* LaI₃ (lanthanum iodide) (P6̄): r2SCAN volume 50.8 Å³ per atom
* Li₂In₃ (I4/mmm): r2SCAN volume 21.3 Å³ per atom